Formula; Space group; Method; Result
Zr7Mg; Fm-3m, no. 225; r2SCAN; "real relative permittivity (n² − k²) at 633 nm -6.6; absorptive part ε2 of the complex permittivity for 633 nm light 17"
Pu2HgF7; P-1, no. 2; r²SCAN+U; theoretical energy gap Eg in the insulating spin channel 2.59 eV